Mg at the Σ5 (001) twist grain boundary in fcc Cu, one solute atom per 0.64 nm² | GGA-PBEsol (remark: the same calculation in r2SCAN missed its lab check) | segregation energy at the most stable site, relative to a substitutional site in bulk Cu (negative = favorable segregation): -0.50 eV